Computed values

We ran ωB97X-D3(BJ) on gaseous Nb(NEt2)2⁻ (triplet, anion of: bis(diethylamido)niobium) and found that its Nb–N distance (center to ligand) is 2.014 Å and its N–Nb–N angle is 142 °. We ran GGA-PBEsol on Gd-doped polar orthorhombic ZrO₂ (Pca2₁) with Gd on 12.5% of cation sites and charge-compensating vacancies on 3.12% of O sites ((111) film, 0% biaxial strain, Zr₂₈Gd₄O₆₂ SQS cell, single domain, axis 1 = long axis, axis 3 ∥ P (fluorite reference)) (remark: not checked against measurements; a more distorted form of the stress-free polar phase is lower) and found that its elastic stiffness constant C11 is 320 GPa, its elastic stiffness constant C22 is 347 GPa, its elastic stiffness constant C33 is 361 GPa, its elastic stiffness constant C23 is 131 GPa, its elastic stiffness constant C13 is 117 GPa and its elastic stiffness constant C12 is 136 GPa. When a surface Zn atom (bonded to 3 O, and to N of the adsorbate; 1.5 Å below the adsorbate-free surface's top heavy atom) beside intact adsorbed Ti(NMe2)4 on clean amorphous InGaZnO₄ (adsorbate coverage of 0.86 per nm²) is calculated with r2SCAN ΔSCF on r2SCAN+rVV10 geometries (remark: its lab check passed, but had no case like this; one small patch, and a learned potential made the glass; its calibration, in a metal, may not carry over; at best metastable, as a reacted form is lower), the EB(Zn 2p3/2) (adsorbate-free surface E_vac = 0, calibrated to one experimental line) is 1027.06 eV. When the reaction Si-H* + BCl3 → Si-Cl* + BHCl2 on Si(110) slab with one H adsorbed on each Si atom of the top layer (A = 1.25 nm², P = 10 Pa) is calculated with transition-state theory on HSE06-D3(BJ)//r2SCAN+rVV10 (remark: r2SCAN+rVV10 missed its lab check on sticking probabilities), the log10 of the net rate per site in s⁻¹ at 150 °C, ignoring competing reactions is -8.1, the log10 of the net rate per site in s⁻¹ at 250 °C, ignoring competing reactions is -6.5, the log10 of the net rate per site in s⁻¹ at 350 °C, ignoring competing reactions is -5.4 and the log10 of the net rate per site in s⁻¹ at 450 °C, ignoring competing reactions is -4.6. When the reaction Mo((CH3)3CN)2* → Mo(CH3C(CH2)(CH3)N)((CH3)3CN)* + H* on Si-terminated tetragonal MoSi2(112) is calculated with harmonic transition-state theory on optB88-vdW//rev-vdW-DF2 (remark: the same calculation in rev-vdW-DF2 missed its lab check on barriers), the log10 of the rate constant of the forward reaction in s⁻¹ at 200 °C is -5.5, the log10 of the rate constant of the forward reaction in s⁻¹ at 300 °C is -2.3, the log10 of the rate constant of the forward reaction in s⁻¹ at 400 °C is 0.0 and the log10 kb (s⁻¹ per site, unit coverages) at 300 °C is -7.8. We ran DFT-LDA on zb-GaN with 12.5% of the cations replaced by Ca and 4.17% of the N sites left vacant for charge compensation (zero external stress, random alloy modelled by one Ga₄₂Ca₆N₄₆ SQS) (remark: not checked against measurements) and found that its energy referenced to the wurtzite polymorph is 38.1 meV per formula unit. When an OH adlayer on the Al-terminated γ-TiAl(110) surface (cell cross-section 1.37 nm^2) is calculated with rev-vdW-DF2 (remark: not checked against measurements; the surface itself rearranges; lies above a mixture of thinner and denser layers in rev-vdW-DF2), the average formation energy per adsorbate at a coverage of 4.4 nm⁻², relative to gas-phase H₂O and H₂ is -1.43 eV and the average formation energy per adsorbate at a coverage of 6.6 nm⁻², relative to gas-phase H₂O and H₂ is -1.44 eV. When an extra Na atom in amorphous WO3 (charge +1, mean over cells) is calculated with r²SCAN (remark: a learned potential made the glass), the Bader charge of Na in the initial state of the migration is 0.94 e, the net spin moment at the initial site of the migration path is 0 Bohr magnetons, the nearest-neighbour distance of Na in the initial state of migration is 2.32 Å and the deformation energy of the glass, initial site of the hop is 0.23 eV. We ran LAK on r2SCAN geometries on a Ga atom (bonded to 5 O; to 4 O without the defect; 2.42 Å from the defect) at interstitial H (charge -1; as a hydroxyl; nearest metals Ga at 2.4 Å, Ga at 2.4 Å, Ga at 2.5 Å, Ga at 2.8 Å and Ga at 3.2 Å) in amorphous Ga₂O₃ (a-Ga₂O₃) (remark: such values missed their lab check; a learned potential made the glass; metals trap two of the electrons, and in HSE06 such forms are almost never as stable as charge +1; includes a lasting rearrangement of the glass) and found that its ⁷¹Ga NMR quadrupolar coupling parameter C_Q is 22.7 MHz. We ran r2SCAN+rVV10 on the band of the skeletal bend at N bonded to two C and Mo (mixed with the skeletal bend at Mo bonded to three N and O; one mode per cell) at the reacting site after the step O-H* + Mo(NtBu)2(NMe2)2 → O-Mo(NtBu)2(NMe2)* + HNMe2 on α-cristobalite SiO₂(101) surface with 4.9 single silanol groups per nm² (supercell cross-section 1.6 nm²) (remark: the product may have lower forms) and found that its contrib. of named motion to band is 33 %. When the production of CF₃⁻ plus SiH₃ by dissociative attachment of a free electron to vapor-phase SiH₃(CF₃) is calculated with PBE0-D3(BJ)//ωB97X-D3(BJ) (remark: not checked against measurements), the minimum energy thermochemically required for the reaction at 0 K is 1.91 eV. We ran r²SCAN on an In atom (bonded to 5 O; 2.69 Å from the defect) at an O vacancy (charge +2; the missing O was bonded to 3 In and 1 Zn; nearest metals In at 2.3 Å, In at 2.7 Å, Zn at 2.7 Å, In at 2.8 Å and In at 3.4 Å) in amorphous InGaZnO_x (In/Ga/Zn molar ratio 5/1/3) (remark: such values missed their lab check, which had only other elements; a learned potential made the glass; includes a lasting rearrangement of the glass) and found that its nuclear quadrupole interaction constant C_Q(¹¹⁵In) is -112 MHz and its electric-field-gradient (EFG) asymmetry η is 0.26.